{"compound": "CsC4O3SF9", "space_group": "P2_1, monoclinic", "method": "r²SCAN and r²SCAN+rVV10", "remark": "signs depend on the cell's orientation", "ions' part of the Pockels coefficient (r32) [pm/V]": -0.17, "ions' part of the Pockels coefficient (r43) [pm/V]": -0.01, "ions' part of the Pockels coefficient (r63) [pm/V]": -0.15, "ions' part of the Pockels coefficient (r41) [pm/V]": 0.14, "ions' part of the Pockels coefficient (r61) [pm/V]": -0.09, "ions' part of the Pockels coefficient (r12) [pm/V]": 0.05}
{"compound": "2H-MoSe2", "space_group": "P63/mmc", "system": "electrons", "method": "r²SCAN with spin–orbit coupling", "remark": "The undoped crystal's own electrons and holes change the coefficient by 10 μV/K or more up to 10¹⁸ per cm³ at 900 K, and the second set's often at heavier doping and lower temperature too. Those values hang on the gap, and on giving electrons and holes the same relaxation time. r2SCAN usually makes a gap too narrow. HSE06 gives these bands a gap of 1.46 eV", "Seebeck coefficient at 600 K (doping 1e+18 per cm³) [μV/K]": -736, "Seebeck coefficient at 600 K (doping 1e+19 per cm³) [μV/K]": -538, "Seebeck coefficient at 600 K (doping 1e+20 per cm³) [μV/K]": -342, "Seebeck coefficient at 600 K (doping 1e+21 per cm³) [μV/K]": -159}